Calculated properties

We ran SevenNet-l3i5 (machine-learned potential) on orthorhombic InAl3P3As (Pmm2) and found that its mean atomic volume is 22.8 Å³/atom.
When rhombohedral CaMgSbCl (R-3m) (at the lattice parameters of CaMgAsCl) is calculated with HSE06+D3, the calculated lowest direct bandgap is 2.534 eV.